Calculated properties

BLYP gives a Sb_{Ti} center in Cs₂Ag₂TiS₄ (cesium silver titanium sulfide) (space group P4₂/mcm) (substituted fraction x = 1/4) a total spin magnetic moment of the cell of 0.993 μ_B and a largest on-site spin moment of 0.127 μ_B.

r2SCAN predicts that La substituting for Sr in NaSrRhF6 (space group P312) (25% La) has a total spin magnetic moment of the cell of 1 μ_B and a largest on-site spin moment of 0.389 μ_B.

r2SCAN+rVV10 predicts that a Se_{I} center (next to 2 In, 3 Rb and 1 Tl) in Rb₂TlInI₄ (rubidium thallium indium iodide) (space group P2/m) (substituted fraction x = 1/16) has a total spin magnetic moment of the cell of 1 μ_B and a largest on-site spin moment of 0.226 μ_B.

SOGGA gives a Ga_{Nb} center in Ba₂LaNbO₆ (barium lanthanum niobium oxide) (space group C2/m) (substituted fraction x = 1/4) a total spin magnetic moment of the cell of 2.001 μ_B and a largest on-site spin moment of 0.225 μ_B.

PBEsol gives a Cr_{Sn} center in rutile tin dioxide (space group P4₂/mnm) (substituted fraction x = 1/8) a total spin magnetic moment of the cell of 2 μ_B and a largest on-site spin moment of 1.768 μ_B.

r2SCAN predicts that a Bi_{Te} center (next to 3 Cd and 1 Mg) in MgCd₃HgTe₅ (magnesium cadmium mercury telluride) (space group R3m) (substituted fraction x = 1/20) (remark: doubtful: the moment doesn't fit the electron count, so bands are partly filled on this k-mesh) has a total spin magnetic moment of the cell of 0.778 μ_B and a largest on-site spin moment of 0.232 μ_B.

r2SCAN+D3(BJ)-ATM gives a H_{O} center in scheelite-type strontium molybdate (space group I4₁/a) (dopant: H, 6.25%) a total spin magnetic moment of the cell of 1 μ_B.

GAM predicts that an Y_{Os}⁰ center in Ra₂YOsO₆ (radium yttrium osmium oxide) (space group I4/mmm) (40-site supercell) (remark: not the ground state) has a total spin magnetic moment of the cell of 7.001 μ_B and a largest on-site spin moment of 1.546 μ_B.

r2SCAN-L predicts that a Nb_{Si} center in CN₄Si₂ (space group Pc) (substituted fraction x = 1/8) has a total spin magnetic moment of the cell of 1 μ_B and a largest on-site spin moment of 0.721 μ_B.

PBEsol gives a Ti_{Ga} center in chalcopyrite silver gallium selenide (substituted fraction x = 1/8) a total spin magnetic moment of the cell of 0.926 μ_B and a largest on-site spin moment of 0.675 μ_B.

BEEF-vdW gives a Ge_{Si} center in wurtz-stannite Cu₂FeS₄Si (substituted fraction x = 1/4) a total spin magnetic moment of the cell of 16 μ_B and a largest on-site spin moment of 3.193 μ_B.

LDA predicts that a F_{O} center (site 7 of 7) in calcium manganese pyrophosphate (CaMnP₂O₇) (space group P1̄) (substituted fraction x = 1/28) has a total spin magnetic moment of the cell of 19 μ_B and a largest on-site spin moment of 4.798 μ_B.

PBEsol gives Hg substituting for Al (site 2 of 4) in kyanite (Al2SiO5) (space group P-1) (1 in 8) a total spin magnetic moment of the cell of 1 μ_B and a largest on-site spin moment of 0.248 μ_B.

r2SCAN predicts that a V_{Ir}⁰ center in K₂CuIrH₆ (potassium copper iridium hydride) (space group P3̄m1) (60-site supercell) has a total spin magnetic moment of the cell of 1 μ_B and a largest on-site spin moment of 0.187 μ_B.

r2SCAN+D3(BJ)-ATM predicts that a Ca_{La}⁰ center (site 1 of 2) in CaLa₂Se₄ (calcium lanthanum selenide) (space group P2/m) (28-site supercell) (remark: doubtful: the moment doesn't fit the electron count, so bands are partly filled on this k-mesh) has a total spin magnetic moment of the cell of 0.540 μ_B and a largest on-site spin moment of 0.113 μ_B.

PBEsol+SOC gives Cr substituting for Ta in KTaO3 (space group Pm-3m) (25% Cr) a total spin magnetic moment of the cell of 0.997 μ_B, a largest on-site spin moment of 0.899 μ_B and a maximum absolute m_orb over all atomic sites of 0.098 μ_B.

r2SCAN+D3(BJ)-ATM gives a Hᵢ⁰ center in S₄TeZn₅ (space group I4̄) (30-site supercell) a total spin magnetic moment of the cell of 1 μ_B and a largest on-site spin moment of 0.399 μ_B.

LDA predicts that a Zn_{Al} center (site 3 of 4) in Al₄As₄CdS (space group R3m) (substituted fraction x = 1/16) (remark: doubtful: the moment doesn't fit the electron count, so bands are partly filled on this k-mesh) has a total spin magnetic moment of the cell of 0.555 μ_B and a largest on-site spin moment of 0.106 μ_B.

PBEsol gives a Cu_{Mg} center (site 2 of 2) in Mg₂Cd₂HgS₅ (magnesium cadmium mercury sulfide) (space group P1) (substituted fraction x = 1/6) (remark: doubtful) a total spin magnetic moment of the cell of 0.088 μ_B and a largest on-site spin moment of 0.029 μ_B.

HSE06 gives a V_{Te}⁰ center in MnNiSTe (space group R3m) (28-site supercell) (remark: doubtful) a total spin magnetic moment of the cell of 21.09 μ_B and a largest on-site spin moment of 4.341 μ_B.

PBEsol predicts that a Nᵢ⁰ center in As₂Ga₄NP (space group P4̄m2) (32-site supercell) has a total spin magnetic moment of the cell of 0.926 μ_B and a largest on-site spin moment of 0.184 μ_B.

PBEsol predicts that a Ga_{Zn} center (site 2 of 2) in Zn₃MoN₄ (zinc molybdenum nitride) (space group Pmn2₁) (substituted fraction x = 1/12) (remark: doubtful: the moment doesn't fit the electron count, so bands are partly filled on this k-mesh) has a total spin magnetic moment of the cell of 0.840 μ_B and a largest on-site spin moment of 0.117 μ_B.

r2SCAN+D4 gives a V_{Sr}⁰ center in InO₆SbSr₂ (space group C2/m) (30-site supercell) a total spin magnetic moment of the cell of 2 μ_B and a largest on-site spin moment of 0.354 μ_B.

PBEsol gives Ag₄As₄K₅Na₂Sr (space group P1) (closely spaced dopants) (remark: doubtful) a total spin magnetic moment of the cell of 0.040 μ_B.